Simulation summary

## 2H-CuAlO2 [P63/mmc], Fe substituting for Cu, 1 in 8
DFT-r2SCAN results
net spin moment of the cell: 3 μB
largest spin moment on one atom: 2.796 μB

## SrH4O2I2 [C2/m], point defect V(H)⁰, cell size N_atoms = 27
DFT-r2SCAN results
net spin moment of the cell: 1 μB
largest spin moment on one atom: 0.293 μB

## 8H-SiC [P63mc], Mn substituting for Si (site 2 of 4), 3.12% Mn
DFT-PBEsol results
net spin moment of the cell: 3 μB
largest spin moment on one atom: 2.560 μB

## stannite-type silver zinc tin sulfide, point defect Mn(Sn), 1 of 4 replaced
DFT-PBEsol results
net spin moment of the cell: 3.003 μB
largest spin moment on one atom: 3.063 μB

## Ti5Ge3 [P63/mcm], Fe substituting for Ti (8-fold site), 1 in 20
DFT-r2SCAN results
remark: doubtful
net spin moment of the cell: 3.042 μB

## Zn7HgS7Te [Pm], point defect Ag(Zn) (site 7 of 7), 1 of 14 replaced
DFT-PBEsol results
remark: doubtful
net spin moment of the cell: 0.094 μB
largest spin moment on one atom: 0.016 μB

## MoO3-II [P21/m], Co substituting for Mo, 1 in 8
rVV10 results
net spin moment of the cell: 3 μB
largest spin moment on one atom: 1.183 μB

## orthorhombic cadmium stannate, point defect Be(Sn), 1 of 4 replaced
DFT-r2SCAN results
net spin moment of the cell: 0.000 μB
largest spin moment on one atom: 0.471 μB

## 2H-YCuO2 [P63/mmc], Ti substituting for Y, 1 in 8
DFT-PBEsol results
net spin moment of the cell: 1 μB
largest spin moment on one atom: 0.676 μB

## cubic perovskite barium stannate, point defect Zn(Sn), 1 of 8 replaced
DFT-r2SCAN results
net spin moment of the cell: 2 μB
largest spin moment on one atom: 0.169 μB

## Co4VHf [F-43m], point defect Sc(Hf), 1 of 4 replaced
DFT (LDA) results
remark: doubtful
net spin moment of the cell: 0.020 μB

## Cs3Cl2Br [P-3m1], point defect S(Br), 1 of 4 replaced
EV93 results
net spin moment of the cell: 1.008 μB
largest spin moment on one atom: 0.514 μB